Simulation summary

formula  space group  case  theory  result  expt.
Zr6Sn2O  P4/mnc, No. 128  -  DFT-r2SCAN  theoretical density 7.36 g/cm3; energy above the lowest-energy combination of other phases 120 meV/atom; cohesive energy 5.76 eV atom⁻¹; DOS at EF 0.54 per eV per atom  -
Y3Au4Ga7  Immm, No. 71  -  DFT-r2SCAN  theoretical density 9.53 g/cm3; energy above the lowest-energy combination of other phases 41 meV/atom; cohesive energy 3.92 eV atom⁻¹; DOS at EF 0.30 per eV per atom  -
PbCu2FeSe4  I-42m, No. 121  -  DFT-r2SCAN  theoretical density 6.12 g/cm3; energy above the lowest-energy combination of other phases 86 meV/atom; cohesive energy 3.50 eV atom⁻¹; DOS at EF 0.23 per eV per atom  -
Cr2Ru  Fd-3m, No. 227  -  DFT-r2SCAN  theoretical density 9.40 g/cm3; energy above the lowest-energy combination of other phases 218 meV/atom; cohesive energy 4.21 eV atom⁻¹; DOS at EF 0.77 per eV per atom  -
Na4SiO4  P-1, No. 2  -  DFT-r2SCAN  theoretical density 2.69 g/cm3; energy above the lowest-energy combination of other phases -71 meV/atom; cohesive energy 4.54 eV atom⁻¹  density = 2.5 g/cm³
MgFeCrO4  Imma, No. 74  -  r2SCAN+U  theoretical density 4.39 g/cm3; energy above the lowest-energy combination of other phases 21 meV/atom  -
Ba3As2P  P-62m  -  r2SCAN+rVV10  theoretical density 4.72 g/cm3; energy above the lowest-energy combination of other phases 9 meV/atom; cohesive energy 4.01 eV atom⁻¹  -
Sc4Hf3O12  P-1  -  DFT-r2SCAN  theoretical density 6.83 g/cm3; energy above the lowest-energy combination of other phases 15 meV/atom; cohesive energy 7.46 eV atom⁻¹  -
Y2Sc2Ga2O  I4/mmm  -  DFT-r2SCAN  theoretical density 4.95 g/cm3; energy above the lowest-energy combination of other phases -59 meV/atom; cohesive energy 5.01 eV atom⁻¹; DOS at EF 0.21 per eV per atom  -
Ta8W  I4/mmm, No. 139  -  r2SCAN+rVV10  theoretical density 17.10 g/cm3; energy above the lowest-energy combination of other phases 9 meV/atom; cohesive energy 8.37 eV atom⁻¹; DOS at EF 1.08 per eV per atom  -
ZnAlAsSe  R3m, No. 160  -  DFT-r2SCAN  theoretical density 4.49 g/cm3; energy above the lowest-energy combination of other phases 0 meV/atom; cohesive energy 3.35 eV atom⁻¹  -
WCoB  Pnma, No. 62  -  DFT-r2SCAN  theoretical density 13.92 g/cm3; energy above the lowest-energy combination of other phases -16 meV/atom; cohesive energy 6.67 eV atom⁻¹; DOS at EF 0.20 per eV per atom  density = 13.69 g/cm³
Ba4Au3Ga  Pmm2, No. 25  -  r2SCAN+rVV10  theoretical density 7.55 g/cm3; energy above the lowest-energy combination of other phases 41 meV/atom; cohesive energy 3.57 eV atom⁻¹; DOS at EF 0.61 per eV per atom  -
Y3RuCu2  P4/mmm, No. 123  -  DFT-r2SCAN  theoretical density 6.71 g/cm3; energy above the lowest-energy combination of other phases 6 meV/atom; cohesive energy 4.69 eV atom⁻¹; DOS at EF 0.57 per eV per atom  -
perovskite YRuO3  -  -  DFT-r2SCAN  theoretical density 6.91 g/cm3; energy above the lowest-energy combination of other phases 76 meV/atom; cohesive energy 6.23 eV atom⁻¹  -
AuSi  Pnma  -  DFT-r2SCAN  theoretical density 9.92 g/cm3; energy above the lowest-energy combination of other phases 132 meV/atom; cohesive energy 3.92 eV atom⁻¹; DOS at EF 0.43 per eV per atom  -
V2Si2O7  Fd-3m  -  r2SCAN+rVV10  theoretical density 4.76 g/cm3; energy above the lowest-energy combination of other phases 58 meV/atom; cohesive energy 6.42 eV atom⁻¹  -
MnFe3Ga2  C2/c, No. 15  -  DFT-r2SCAN  theoretical density 7.97 g/cm3; energy above the lowest-energy combination of other phases 76 meV/atom; cohesive energy 3.90 eV atom⁻¹; DOS at EF 0.38 per eV per atom  -
NaHf2ZrN4  R3m, No. 160  -  DFT-r2SCAN  theoretical density 8.79 g/cm3; energy above the lowest-energy combination of other phases 56 meV/atom; cohesive energy 6.51 eV atom⁻¹; DOS at EF 0.16 per eV per atom  -
sarcopside-type Ni3(PO4)2  P21/c, No. 14  -  r2SCAN+U  theoretical density 4.38 g/cm3; energy above the lowest-energy combination of other phases -31 meV/atom  -
GaAl7P8  F-43m  -  r2SCAN+rVV10  theoretical density 2.57 g/cm3; energy above the lowest-energy combination of other phases 1 meV/atom; cohesive energy 4.30 eV atom⁻¹  -
Sc3Hf5N8  R-3m, No. 166  -  DFT-r2SCAN  theoretical density 10.30 g/cm3; energy above the lowest-energy combination of other phases 1 meV/atom; cohesive energy 7.20 eV atom⁻¹; DOS at EF 0.23 per eV per atom  -
La3CS2  C2/m, No. 12  -  DFT-r2SCAN  theoretical density 5.62 g/cm3; energy above the lowest-energy combination of other phases 9 meV/atom; cohesive energy 5.95 eV atom⁻¹; DOS at EF 0.31 per eV per atom  -
Cu5(SeO3)4Cl2  P21/c, No. 14  -  r2SCAN+U  theoretical density 4.32 g/cm3; energy above the lowest-energy combination of other phases -2 meV/atom  -
Cs2N2Cl  C2/m, No. 12  -  vdW-DF3-opt2  theoretical density 3.51 g/cm3; energy above the lowest-energy combination of other phases 34 meV/atom; DOS at EF 0.54 per eV per atom  -
SrBiMnFeO6  R3, No. 146  -  r2SCAN+U  theoretical density 7.15 g/cm3; energy above the lowest-energy combination of other phases 8 meV/atom  -
Ba2SiSe4  P21/m, No. 11  -  DFT-r2SCAN  theoretical density 4.76 g/cm3; energy above the lowest-energy combination of other phases -81 meV/atom; cohesive energy 4.40 eV atom⁻¹  density = 4.9 g/cm³ (monoclinic, calculated from X-ray cell)
HgGa4P4Se  R3m  -  DFT-r2SCAN  theoretical density 5.22 g/cm3; energy above the lowest-energy combination of other phases 29 meV/atom; cohesive energy 3.23 eV atom⁻¹  -
bismuthinite (Bi2S3)  Pnma  no spin  r2SCAN+rVV10  theoretical density 6.36 g/cm3; cohesive energy 3.28 eV atom⁻¹  Bi2S3 (Pnma): cohesive energy = 1393.7 kJ/mol (298 K, enthalpy of atomisation at 298.15 K); Bi2S3 (bismuthinite, Pnma): density = 6.78 g/cm³ (natural mineral)
HfWO4  I41/amd, No. 141  -  r2SCAN+U  theoretical density 11.25 g/cm3; energy above the lowest-energy combination of other phases 46 meV/atom  -
SrZr(BO3)2  R-3, No. 148  -  DFT-r2SCAN  theoretical density 4.02 g/cm3; energy above the lowest-energy combination of other phases -3 meV/atom; cohesive energy 6.86 eV atom⁻¹  -
Sc4BS3  R-3m, No. 166  -  DFT-r2SCAN  theoretical density 3.47 g/cm3; energy above the lowest-energy combination of other phases 131 meV/atom; cohesive energy 5.57 eV atom⁻¹; DOS at EF 0.46 per eV per atom  -